- hexagonal SnMn3 in P6_3/mmc, No. 194, (11-20) slab: DFT (r2SCAN) work function Φ 4.14 eV